DFT results

Task: estimate the r²SCAN result for Fr2KCmF6 (I4/m).
Answer: distance to the next valence band of its spin 0.00 eV and distance to the valence top of the other spin 2.71 eV

Task: estimate the r2SCAN+U result for La2CoF8 (C2/m).
Answer: distance to the next valence band of its spin 0.20 eV and distance to the valence top of the other spin 0.81 eV